Computed values

## cubic Al (Fm-3m), randomly distributed Cu_Al substitutional defects, concentration of 25.0 per 100 host sites, no thermal vibrations, isotropic average
LDA + Kubo-Greenwood on PBEsol geometries results
residual resistivity ρ0: 13.5 μΩ-cm
concentration-normalised residual resistivity of the defects: 0.54 μΩ cm per % of sites

## amorphous InGaZnO_x (In/Ga/Zn molar ratio 4/1/1), In atom (bonded to 5 O; 3.64 Å from the defect) at an O vacancy (charge 0; the missing O was bonded to 4 In; nearest metals In at 1.8 Å, In at 2.0 Å, In at 2.4 Å, In at 2.7 Å and In at 3.6 Å)
LAK on r2SCAN geometries results
remark: such values missed their lab check, which had only other elements; a learned potential made the glass; it may ionize in a larger cell
¹¹⁵In quadrupolar coupling constant C_Q: 190 MHz

## amorphous Ga-Zn oxide (Ga:Zn = 1:2), O atom (neighbours Ga at 1.90 Å (which has 4 O), Zn at 2.04 Å (4 O), Ga at 2.08 Å (5 O), Zn at 2.09 Å (3 O); 2.98 Å from the defect) at an O vacancy holding one H (charge 0; as H on metal; the missing O was bonded to 4 Zn; nearest metals Zn at 1.5 Å, Zn at 1.6 Å, Zn at 1.8 Å, Zn at 2.4 Å and Zn at 3.5 Å)
LAK on r2SCAN geometries results
remark: a learned potential made the glass; this form is never the stable one in HSE06
spin-up minus spin-down s-electron count in the atomic PAW sphere: 0.006 electrons
p spin population ρp inside the atom's PAW sphere: 0.046 electrons

## zinc-blende InP, In_{P}, charge -1, spin 1/2, about Cs symmetry, nucleus: P with 4 In at 2.56 to 2.57 Å, 4.26 Å from the atom with the most spin, mean of 2 alike
DFT-HSE06 results
remark: the isotropic part lacks core polarization
³¹P Fermi contact hyperfine constant: 83.1 MHz
axial hyperfine parameter b of phosphorus-31 (with A∥ = a + 2b): 20.1 MHz

## monoclinic ZrO2 (P21/c), Pd_{Zr}, μ_tot(q = 0) = 0 μB, μ_tot(q = -1) = 1 μB
HISS results
remark: the host also self-traps holes; such values missed their lab check
classical (Franck-Condon) emission energy for radiative hole capture at charge -1: 1.26 eV
E_abs for hole photoemission to the valence band from q = 0 (vertical): 3.99 eV

## amorphous InGaZnO_x (In/Ga/Zn molar ratio 1/2/1), O atom (bonded to 1 In, 1 Ga and 2 Zn; 3.35 Å from the defect) at interstitial H (charge +1; as a hydroxyl; nearest metals Ga at 2.5 Å, In at 2.7 Å, In at 3.0 Å, Zn at 3.0 Å and Ga at 3.1 Å)
HSE06 on r2SCAN geometries results
remark: such values missed their lab check; a learned potential made the glass
C_Q(¹⁷O): -0.96 MHz

## silicon dangling bond back-bonded to three silicon atoms near the interface of HfSiO4 with Si(001), 0.6 Å into the Si from interface 1, the upper (001) face of Si against HfSiO4, total charge 0, reaction: Si• + H2S → Si-SH + H
r2SCAN + harmonic transition-state theory results
remark: one path at one site in one model; a route with other bond changes is lower; the released atom ends up bonded, not free; an end point may not be fully relaxed; more than one step, with one saddle converged; only H's modes are counted; no tunnelling; not checked against measurements
kr,H/kr,D at 125 °C: 2.3
kr,H/kr,D at 400 °C: 1.7

## β-Si3N4 (P63/m), C on N's site next to a vacancy of N, on the N site with 3 Si neighbours at a mean 1.74 Å and the N site with 3 Si neighbours at a mean 1.74 Å, net spin 1 μB at charge -1 and 0 μB at charge -2, in a metastable form at charge -1
DFT-r2SCAN results
remark: the pair isn't bound at some charges
ΔQ in the one-dimensional configuration coordinate diagram (-1/-2): 1.64 amu^½ Å
largest atomic displacement between the -1 and -2 charge states: 0.22 Å